{"formula": "Cu", "sg": "Fm-3m", "case": "neutral Cu vacancy", "xc": "PBEsol on r2SCAN geometries", "remark": "not checked against measurements", "defect formation energy [eV]": 1.25}
{"formula": "O_i point defect near the interface of a-HfO2 on a-In3GaZn2O8", "case": "5.8 Å into the amorphous In3GaZn2O8 from interface 2, bonded to 1 O at charge +2, bonded to 1 Ga + 2 In + 1 Zn at charge -2, Fermi level at the VBM of amorphous In3GaZn2O8, against O2 molecules", "xc": "HISS", "remark": "one site in one model; includes a wider rearrangement of the stack; the defect moves or rebonds away from this site; not converged with the cell's size; not checked against measurements", "E^f (q = +2) [eV]": -2.05}
{"formula": "oxygen interstitial (O_i) in amorphous Ga2O3", "case": "at a site where it rests at charge 0 as a peroxide ion, with O bonded to Ga at 1.88 Å, Ga at 2.15 Å, and O bonded to Ga at 1.98 Å, Ga at 2.08 Å, Fermi level at the conduction band minimum, against ½O2", "xc": "HISS", "remark": "a learned potential made the glass; not checked against measurements, and a related check on crystals missed; a single hole may be bound too weakly; one site in one model", "defect formation energy E^f[X^q] for q = -1 [eV]": -0.97}
{"formula": "AlCl2 on the Al/Co-terminated (110) surface of CoAl", "xc": "r2SCAN+rVV10//rev-vdW-DF2", "remark": "the same calculation in rev-vdW-DF2 missed its lab check; the slab's lower magnetic state isn't used", "formation energy w.r.t. Al(s) + HCl(g) + H2(g) [eV]": -4.11}
{"formula": "substitutional Cl at the O site in a-InGaZnO with In:Ga:Zn = 3:1:1", "case": "at an O site originally bonded to In at 2.10 Å, In at 2.18 Å, In at 2.23 Å, In at 2.40 Å, Fermi level at the conduction band minimum, against ½Cl2 and ½O2", "xc": "HSE06", "remark": "a learned potential made the glass; not checked against measurements; one site in one model", "defect formation energy E^f[X^q] for q = +1 [eV]": 1.12}
{"formula": "interstitial N2 molecule in a-InGaO with In:Ga = 3:1", "case": "mean over sites beside voids, Fermi level at the conduction band minimum, against N2 gas", "xc": "HISS", "remark": "a learned potential made the glass; not checked against measurements; without dispersion", "defect formation energy E^f[X^q] for q = 0 [eV]": 1.59}
{"formula": "O interstitial in amorphous Ga-Zn-O (Ga:Zn = 2:1)", "case": "at a site where it rests at charge 0 as a peroxide ion, with O bonded to Ga at 2.06 Å, Ga at 2.22 Å, and O bonded to Ga at 1.95 Å, Ga at 2.08 Å, Fermi level at the conduction band minimum, against ½O2", "xc": "HSE06", "remark": "a learned potential made the glass; not checked against measurements, and a related check on crystals missed; one site in one model", "defect formation energy E^f[X^q] for q = 0 [eV]": 1.28, "defect formation energy E^f[X^q] for q = -2 [eV]": -1.54}
{"formula": "C2H5/Mo(111) adsorption system", "xc": "r2SCAN+rVV10//rev-vdW-DF2", "remark": "the same calculation in rev-vdW-DF2 missed its lab check", "energy of formation from CH4(g) and H2(g) [eV]": 0.55}
{"formula": "CH2C(O)CHC(C)O/Co(0001) adsorption system", "xc": "RPBE//rev-vdW-DF2", "remark": "the same calculation in rev-vdW-DF2 missed its lab check", "formation energy E_f with respect to gaseous CH4, H2O and H2 [eV]": 9.09}
{"formula": "F interstitial in amorphous In-Zn-O (In:Zn = 5:1)", "case": "at a site where it rests at charge -1 as a fluoride ion, with F bonded to In at 2.16 Å, In at 2.40 Å, In at 2.47 Å, In at 2.50 Å, Fermi level at the conduction band minimum, against ½F2", "xc": "HSE06 (relaxed in HSE06)", "remark": "a learned potential made the glass; not checked against measurements; one site in one model", "defect formation energy E^f[X^q] for q = -1 [eV]": -2.26}
{"formula": "H_i point defect near the interface of a-HfO2 on a-Al2O3", "case": "4.5 Å into the amorphous HfO2 from interface 2, bonded to 1 O at charge +1, bonded to 2 Hf at charge -1, Fermi level at the VBM of amorphous HfO2, against H2 molecules", "xc": "r2SCAN", "remark": "one site in one model; not converged with the cell's size; not checked against measurements", "E^f (q = -1) [eV]": 3.05}
{"formula": "atomic Si adsorbed on Si-terminated C54-TiSi2(111)", "xc": "RPBE//rev-vdW-DF2", "remark": "the same calculation in rev-vdW-DF2 missed its lab check; the surface itself rearranges", "energy of formation from SiH4(g) and H2(g) [eV]": 0.25}